titanium(II) sulfide in Cmcm, orthorhombic was studied in BEEF-vdW, where its density of states within about 0.4 eV of the Fermi energy equals 0.648 states/eV per atom.